aqueous cleavage of the Si-N bond of the silicon oxynitride cluster model Si(OSiH3)(NH2)2-NHSiH3 by HF2⁻ with NH4⁺, 3 additional explicit water molecules, 1 M preassociated etchant, associative pathway / ωB97M-V/C-PCM//B3LYP-D4 (remark: this method missed its lab check) / Gibbs energy of the third intermediate relative to the separated reactants (adduct, 25 °C): -47.0 kJ/mol / Gibbs energy of the fourth transition state relative to the separated reactants (2 H transfers, 25 °C): -0.4 kJ/mol / Gibbs energy of the fourth intermediate relative to the separated reactants (adduct, 25 °C): -12.9 kJ/mol / Gibbs energy of the fifth transition state relative to the separated reactants (Si-N breaks, 25 °C): -0.5 kJ/mol / Gibbs energy of the product complex relative to the separated reactants (25 °C): -89.9 kJ/mol
Zr–O bond cleavage in Zr(OH)3-OZr(OH)3 (a cluster model of ZrO2) by HF in aqueous solution, 6 extra explicit H2O, [etchant] = 1 M, incoming ligand coordinates to the metal first / LC-ωPBE-D3(BJ)/SMD//B3LYP-D4 (remark: this method missed its lab check; includes the metal's uptake of water; the metal may hold too few waters; forms with a further bridge, which can be much lower, were left out) / Gibbs energy of the third intermediate relative to the separated reactants (with the bond whole and a new group other than water on the metal, 25 °C): -94.3 kJ/mol / Gibbs energy of the product complex relative to the separated reactants (25 °C): -118.1 kJ/mol
the aqueous cleavage of the Si-N bond of Si(NHSiH3)(NH2)2-NHSiH3 (a cluster model of silicon nitride) by HF2⁻ with NH4⁺, 3 further explicit waters, etchant at 1 mol/L, its parts already together, associative path / r2SCAN-D4/SMD//B3LYP-D4 (remark: this method missed its lab check) / Gibbs energy of the third intermediate relative to the separated reactants (adduct, 25 °C): -54.8 kJ/mol / Gibbs energy of the fourth intermediate relative to the separated reactants (adduct, 25 °C): -25.9 kJ/mol / Gibbs energy of the fifth transition state relative to the separated reactants (H transfer, 25 °C): -21.8 kJ/mol / Gibbs energy of the fifth intermediate relative to the separated reactants (adduct, 25 °C): -16.1 kJ/mol / Gibbs energy of the sixth transition state relative to the separated reactants (Si-N breaks, 25 °C): -7.5 kJ/mol / Gibbs energy of the product complex relative to the separated reactants (25 °C): -57.5 kJ/mol
Si-N bond-breaking reaction in wet etching of silicon nitride (modeled as a Si(NH2)(OH)2-NHSiH3 cluster) by aqueous HF2⁻ with NH4⁺, 3 additional explicit water molecules, 1 M preassociated etchant, associative pathway / LC-ωPBE-D3(BJ)/SMD//B3LYP-D4 (remark: this method missed its lab check) / Gibbs energy of the third intermediate relative to the separated reactants (adduct, 25 °C): 4.7 kJ/mol / Gibbs energy of the fourth transition state relative to the separated reactants (Si-N breaks, 25 °C): 13.1 kJ/mol / Gibbs energy of the product complex relative to the separated reactants (25 °C): -54.4 kJ/mol
oxidation of the Al–As bond in the AlAs cluster model AlCl2(H2O)-AsH2 by H2O2 in aqueous solution, 3 more waters included explicitly, 1 mol dm⁻³ etchant, oxidation proceeds stepwise / ωB97M-V/SMD//B3LYP-D4 (remark: this method missed its lab check; includes the metal's uptake of water; the metal may hold too few waters) / Gibbs energy of the third intermediate relative to the separated reactants (with the bond whole and a new group other than water on the metal, 25 °C): -43.7 kJ/mol / Gibbs energy of the product complex relative to the separated reactants (25 °C): -399.6 kJ/mol
aqueous-phase Si–N bond cleavage of Si(OSiH3)2(NH2)–NHSiH3 (silicon oxynitride cluster) by F⁻ in the presence of NH4⁺, 3 additional explicit water molecules, 1 M preassociated etchant, associative pathway / ωB97M-V/SMD//B3LYP-D4 (remark: this method missed its lab check) / Gibbs energy of the third intermediate relative to the separated reactants (adduct, 25 °C): 24.1 kJ/mol / Gibbs energy of the fourth transition state relative to the separated reactants (H transfer, 25 °C): 27.6 kJ/mol / Gibbs energy of the fourth intermediate relative to the separated reactants (adduct, 25 °C): 19.6 kJ/mol / Gibbs energy of the fifth transition state relative to the separated reactants (H transfer, 25 °C): 22.9 kJ/mol / Gibbs energy of the fifth intermediate relative to the separated reactants (adduct, 25 °C): -10.5 kJ/mol / Gibbs energy of the sixth transition state relative to the separated reactants (Si-N breaks, 25 °C): 2.7 kJ/mol
aqueous In-O scission with HF2⁻ as the etching species (InCl2(H2O)-OIn(OH)2(H2O) cluster for In2O3), 3 extra explicit H2O, [etchant] = 1 M, incoming ligand coordinates to the metal first / r2SCAN-D4/SMD//B3LYP-D4 (remark: this method missed its lab check; includes the metal's uptake of water; the metal may hold too few waters; forms with a further bridge, which can be much lower, were left out) / Gibbs energy of the third intermediate relative to the separated reactants (with the bond whole and a new group other than water on the metal, 25 °C): -60.6 kJ/mol / Gibbs energy of the fourth transition state relative to the separated reactants (In-O breaks and H transfer, 25 °C): -57.3 kJ/mol / Gibbs energy of the product complex relative to the separated reactants (25 °C): -62.6 kJ/mol
H3PO4-promoted hydrolytic cleavage of the SiF2-NH bond (Si–N) in cyclic SiF2NH(SiH2NH)3 (a cluster model for silicon nitride) in water, associative pathway, 3 additional explicit waters, etchant concentration 1 mol/L / ωB97M-V/C-PCM//B3LYP-D4 (remark: this method missed its lab check) / Gibbs energy of the third intermediate relative to the separated reactants (adduct, 25 °C): 24.3 kJ/mol / Gibbs energy of the fourth transition state relative to the separated reactants (H transfer, 25 °C): 33.9 kJ/mol / Gibbs energy of the fourth intermediate relative to the separated reactants (adduct, 25 °C): -7.5 kJ/mol / Gibbs energy of the fifth intermediate relative to the separated reactants (adduct, 25 °C): -39.9 kJ/mol / Gibbs energy of the sixth intermediate relative to the separated reactants (adduct, 25 °C): 21.3 kJ/mol / Gibbs energy of the seventh transition state relative to the separated reactants (Si-O breaks, 25 °C): 53.1 kJ/mol
aqueous-phase hydrolysis of the Si-N linkage by H3O⁺ in the SiF3-NHBH2 cluster representing SiBN, associative pathway, 3 additional explicit waters, etchant concentration 1 mol/L / r2SCAN-D4/SMD//B3LYP-D4 (remark: this method missed its lab check; probably too high, as the hydronium must stay beside the bond) / Gibbs energy of the third intermediate relative to the separated reactants (adduct, 25 °C): 42.9 kJ/mol / Gibbs energy of the fourth transition state relative to the separated reactants (Si-N breaks and H transfer, 25 °C): 75.6 kJ/mol / Gibbs energy of the product complex relative to the separated reactants (25 °C): -5.5 kJ/mol
the aqueous cleavage of the Si-Si bond of Si(SiH3)F2-SiH3 (a cluster model of silicon) by F⁻, 6 further explicit waters, etchant at 1 mol/L, associative path / LC-ωPBE-D3(BJ)/SMD//B3LYP-D4 (remark: this method missed its lab check) / Gibbs energy of the third intermediate relative to the separated reactants (with the bond broken and a new group on the center, 25 °C): 41.3 kJ/mol / Gibbs energy of the fourth transition state relative to the separated reactants (2 H transfers, 25 °C): 38.5 kJ/mol / Gibbs energy of the product complex relative to the separated reactants (25 °C): -126.0 kJ/mol
the aqueous cleavage of the Si-N bond of Si(NHSiH3)3-NH2 (a cluster model of silicon nitride) by NH3, 3 further explicit waters, etchant at 1 mol/L, associative path / PBE0-D3(BJ)/SMD//B3LYP-D4 (remark: this method missed its lab check) / Gibbs energy of the third intermediate relative to the separated reactants (adduct, 25 °C): 63.0 kJ/mol / Gibbs energy of the fourth transition state relative to the separated reactants (Si-N breaks, 25 °C): 71.7 kJ/mol / Gibbs energy of the product complex relative to the separated reactants (25 °C): 10.8 kJ/mol